r2SCAN meta-GGA predicts that Ca1 O2 Sr1 (space group I-42d) has a net magnetization of 0.00 μB per atom.

r2SCAN meta-GGA gives Co1 Mn2 Ti1 V2 (space group P-3m1) a ΔEf of -0.16 eV/atom.

r2SCAN meta-GGA predicts that the (001) surface of Ir1 Mo1 Pt2 (space group C2/m) (remark: on (001), O next to Ir, H to Pt) has a H₂O dissociation barrier starting from the gas-phase molecule at the r2SCAN level of 0.34 eV, a r2SCAN E_act for H₂O_ads dissociation of 0.89 eV, a r2SCAN transition-state energy for H₂O dissociation of 0.34 eV and an energy of dissociatively adsorbed H₂O with adjacent fragments, using the r²SCAN functional of 0.12 eV.

r2SCAN meta-GGA gives CsTa28Nb16Bi8 (space group P4/mmm) a theoretical density of 11.66 g/cm3, a signed distance to the hull of all other phases (positive above) of 28 meV/atom, a cohesive energy of 6.53 eV/atom and an electronic density of states at the Fermi level N(EF) of 1.02 per eV per atom.